Q: What does a mean-field microkinetic model on rev-vdW-DF2 (worse than guessing on published processes) give for Ir growth on Ir(211) by thermal ALD with alternating pulses of Ir(Cp)(COD) and HCOOH (doses: 10 Pa for 2 s then 100 Pa for 10 s, with 5 s purges, cod: 1,5-cyclooctadiene) (remark: this model missed its lab check; every site acts as a step edge in the model; the model has no sink for the precursor's carbon, so any that stays limits growth; self-limited growth, with solid C favoured)?
A: The net growth per cycle (GPC) of Ir at 400 °C is 1.5 atoms/nm².